Simulation summary

AgSe (F-43m); DFT-PBEsol; length of lattice vector a 5.841 Å; density ρ 6.226 g/cm³; ⟨d_NN⟩ 2.529 Å; shortest interatomic contact 2.529 Å